gas-phase reaction Mn(nacnac)2 → Mn(nacnac) + nacnac, nacnac: N,N'-dimethyl-2,4-pentanediiminato
functional: a collision-limit estimate on ωB97M-V//PBE0-D3(BJ)
remark: not checked against measurements
maximum possible log10 k∞ at 200 °C, k∞ in s⁻¹: -25.4
maximum possible log10 k∞ at 300 °C, k∞ in s⁻¹: -17.3
maximum possible log10 k∞ at 400 °C, k∞ in s⁻¹: -11.6

magnesium-doped ZnO, rocksalt phase, doping level 4.17% of cation sites, cell and ions relaxed to zero stress, single Zn46Mg2O48 SQS cell
functional: r²SCAN+rVV10
volume per cation: 19.21 Å^3

Al-doped polar orthorhombic (Pca2_1) ZrO2 with Al on 6.25% of cation sites, compensating vacancies on 1.56% and uncompensated vacancies on 3.12% of the O sites, stress-free, one Zr30Al2O61 SQS, homogeneous ferroelectric reversal, oxygen shifting across the cation planes via the Pbcm phase
functional: DFT-LDA
remark: not checked against measurements
switching barrier E_b: 130.1 meV per formula unit
total energy change on polarization reversal with the dopant configuration frozen: 52.7 meV per formula unit
spontaneous polarisation along c, taken as half the switched charge: 70.4 μC/cm²

amorphous InGaZnO_x (In/Ga/Zn molar ratio 1/4/1), Ga atom (bonded to 4 O at 1.81 to 1.92 Å), pristine structure from quench run 2
functional: r2SCAN meta-GGA
remark: such values missed their lab check; a learned potential made the glass
⁷¹Ga quadrupolar coupling constant C_Q: 19.7 MHz
quadrupolar asymmetry parameter η_Q: 0.39

the gas-phase dissociative electron attachment e⁻ + CuF(OH) → Cu(OH)⁻ + F
functional: CCSD(T)//ωB97X-D3(BJ)
remark: not checked against measurements
reaction threshold energy from thermochemistry at 0 K: 2.86 eV

reaction in which peracetic acid oxidizes the Ge–Si bond of the SiGe model cluster Ge(SiH3)2F–SiH3 in water, reactants plus 3 explicit H2O, etchant conc. 1 M, multistep oxidative route
functional: PBE0-D3(BJ)/SMD//B3LYP-D4
remark: this method missed its lab check; ωB97M-V's barriers for Ge and SiGe are far above those from measured etch rates
free energy of activation ΔG_act (25 °C, max. rise from reactants or any prior minimum): 72.5 kJ mol⁻¹
base-10 logarithm of the per-bond Eyring rate in s⁻¹ at 25 °C and an etchant concentration of 1 mol L⁻¹: 0.1

RuCl(CO)2(a) → RuCl(CO)(a) + CO(a) on the (110) face of CsCl-prototype RuSi terminated by both Ru and Si
functional: r²SCAN+rVV10//rev-vdW-DF2
remark: this method puts whole depositions too far uphill
Δ_rE for separately adsorbed species: -0.10 eV

MgCp2 adsorbed on Si(100)-(2×1), with one NH2 and one H on each dimer, and every NH2 on the same side of the row, coverage 0.85 × 10¹⁴ cm⁻², molecular state
functional: r²SCAN+rVV10
remark: not checked against measurements; partly dissociated, with a bond stretched by over 18%
energy of adsorption, negative when adsorption is favorable: -0.91 eV

first transition state in the aqueous cleavage of the Ge-Si bond of Ge(SiH3)(OH)2-SiH3 (a cluster model of SiGe) by OH⁻ with N(CH3)4⁺, 3 further explicit waters, etchant at 1 mol/L, its parts already together, associative path; at this point: Ge-O forms and 2 H transfers
functional: B3LYP-D4/C-PCM
Ge–Si distance to the leaving group: 2.397 Å
imaginary-mode frequency ν_i (magnitude): 755 cm^-1
Ge-O distance (forming bond): 2.674 Å
angle between the incoming and leaving groups at the reaction center: 73 deg

gaseous SiCl2Br, name: bromodichlorosilyl radical
functional: B2GP-PLYP-D3(BJ)//ωB97X-D3(BJ)
AIE: 7.74 eV

polar orthorhombic (Pca21) ZrO2 with La on 12.5% of the cation sites and F on 6.25% of the anion sites, stress-free, one quasi-random Zr28La4O60F4 cell, uniform polarization reversal through the tetragonal structure
functional: r2SCAN meta-GGA
remark: not checked against measurements
switching barrier E_b: 43.9 meV per formula unit
total energy change on polarization reversal with the dopant configuration frozen: 33.7 meV per formula unit
spontaneous polarisation along c, taken as half the switched charge: 39.8 μC/cm²

bare TiN(100) surface, MoCl5 adsorbed on a full inhibitor layer of butanal (bound by butanal → C4H7O* + ½ H2; 5.6 per nm²), simulation cell cross-section 1.78 nm²
functional: transition-state theory on rev-vdW-DF2//r²SCAN+rVV10
remark: not checked against measurements; each molecule is taken to wait as the bound ion; the adsorbed precursor is ionized, so this holds only at about one per cell; with estimated vibrations
Arrhenius E_a for molecular desorption at 400 °C: 0.91 eV
log10 k_des (k_des in s⁻¹) for desorption of the intact molecule at 250 °C: 8.0
log10 k_des (k_des in s⁻¹) for desorption of the intact molecule at 400 °C: 10.0
log10 k_des (k_des in s⁻¹) for desorption of the intact molecule at 550 °C: 11.2

gaseous NbO(OMe)3, name: trimethoxooxoniobium
functional: ωB97M-V//ωB97X-D3(BJ)
energy change of the cation on relaxation from the neutral geometry: -0.78 eV

reaction MoCp(CO)(NO)* → MoCp(NO)* + CO* on Mo(110)
functional: RPBE//rev-vdW-DF2
remark: this method puts whole depositions too far uphill
Δ_rE for separately adsorbed species: 0.71 eV

diffusion of S along the fcc Cu Σ5 (210)[001] symmetric tilt GB
functional: r2SCAN meta-GGA
remark: this method missed its lab check
segregation energy relative to the most stable site in bulk Cu (negative = favourable): -1.15 eV

low-density amorphous InGaZnO4 (5.53 g/cm³), O atom (bonded to 2 In and 1 Ga; 2.97 Å from the defect) at interstitial H (charge -1; as a hydroxyl; nearest metals Zn at 2.6 Å, In at 2.8 Å, Ga at 2.9 Å, Ga at 2.9 Å and In at 3.1 Å)
functional: r2SCAN meta-GGA
remark: not checked against measurements; a learned potential made the glass; it may ionize in a larger cell; metals trap two of the electrons, and in HSE06 such forms are almost never as stable as charge +1; without the cell's charged background, about 0.2 eV higher per unit of positive charge; with the core hole its sign may differ
initial-state contribution to the O 1s binding energy shift from the average over O atoms in the defect-free film: -0.12 eV
O 1s BE shift (initial state only, same atom, defective minus pristine): -0.08 eV

monoclinic (P21/c) HfO2 with Y on 6.25% of the cation sites and compensating vacancies on 1.56% of the O sites, with the dopants filling adjacent cation planes in turn, normal to the polar phase's c axis, stress-free, Hf30Y2O63 cell
functional: HSE06 hybrid DFT
remark: not checked against measurements
calculated E_gap (counting any defect levels): 5.27 eV

Langmuir–Hinshelwood reaction SiH4* + Cl* → SiH3* + HCl* on the Si termination of IrSi(011) (axis convention b < a < c)
functional: RPBE//rev-vdW-DF2
remark: not checked against measurements
Δ_rE for separately adsorbed species: 0.04 eV

aqueous conversion of [FeF5(H2O)]²⁻ (octahedral, sextet) to [FeF5]²⁻ (trigonal bipyramidal, sextet), balanced with H2O(l)
functional: ωB97M-V/SMD//B3LYP-D4 with no outer waters
remark: not checked against measurements
standard free energy change ΔG° at 25 °C: -3.4 kJ mol⁻¹

amorphous In-Ga oxide (In:Ga = 1:1), O atom (bonded to 2 In and 1 Ga; 3.52 Å from the defect) at an O vacancy (charge 0; the missing O was bonded to 4 In; nearest metals In at 1.7 Å, In at 2.1 Å, In at 2.5 Å, In at 2.6 Å and Ga at 3.8 Å)
functional: LAK on r²SCAN geometries
remark: such values missed their lab check; a learned potential made the glass; includes a lasting rearrangement of the glass
nuclear quadrupole coupling constant C_Q of ¹⁷O: 5.35 MHz

fluorinated α-Al2O3(0001) with 10.2×10¹⁴ F/cm², ligand transfer F* + SiCl4 → Cl* + SiFCl3, which hands Cl to a top Al atom (originally bonded to 2 O and 2 F), 1.37 nm^2 surface supercell
functional: transition-state theory on HSE06-D3(BJ)//r²SCAN+rVV10
remark: r2SCAN+rVV10 missed its lab check on barriers; the starting site has a lower form
log10 of the rate per vacant site in s⁻¹ for barrier crossing from the gas phase, 1 Torr and 150 °C: -0.8
log10 of the rate per vacant site in s⁻¹ for barrier crossing from the gas phase, 1 Torr and 250 °C: -0.4
log10 of the rate per vacant site in s⁻¹ for barrier crossing from the gas phase, 1 Torr and 350 °C: -0.2
log10(k/s⁻¹) from the adsorbed state at 150 °C: 6.1
log10(k/s⁻¹) from the adsorbed state at 250 °C: 7.2
log10(k/s⁻¹) from the adsorbed state at 350 °C: 7.9

BaAs3 (space group C2/m), r2SCAN structure, axes c < b < a
functional: r²SCAN + Boltzmann transport with a constant mean free path
remark: this method missed its lab check; without dispersion, so weakly bound layers or chains may lie too far apart; its Fermi surface is small, so slight doping could change this greatly; it has a gap, or nearly one, in some functional, so may be no metal; so anisotropic that a polycrystal's value can lie far from the mean
apparent carrier density 1/(e·abs(⟨R_H⟩)) at 295 K: 0.0195 ×10²² cm⁻³
μ_Hall/ℓ (T = 295 K, MFP ℓ in nm): 7.82 cm²/(V s)

amorphous SiOCN with 11% H (modelled as Si40O40N18C10H14), reaction Si-C + HF → Si-F + H-C of one molecule with one Si-C bond, at one 1.84 Å bond picked as typical, with the attacked Si bonded to 1 O and 3 C, and the leaving C to 2 H and 2 Si at angles of 105°, 109° and 114° to the bond
functional: r²SCAN+rVV10
remark: the glass is a bond-switching model
zero-point shift in the energy of the molecular precursor state at the bond (free gas and empty glass as reference): 0.11 eV
transition-state ΔZPE with respect to the free molecule and the bare glass: -0.04 eV
zero-point contribution to the energy of reaction (referenced to the isolated molecule and pristine glass): 0.13 eV

parallel bilayer of WS2 on MoS2 with its upper layer shifted 5/6 of the cell's long diagonal from AbA AbA stacking, sites lettered from the bottom, anions in capitals, strained to a common lattice, AbA BcB is at 1/3
functional: r²SCAN+rVV10
remark: not checked against measurements
total energy referenced to the AbA BcB-stacked structure: 41.69 meV per unit cell
distance from the top atomic plane of the lower layer to the bottom atomic plane of the upper layer: 3.465 Å
potential step ΔV (upper minus lower vacuum): 29.0 mV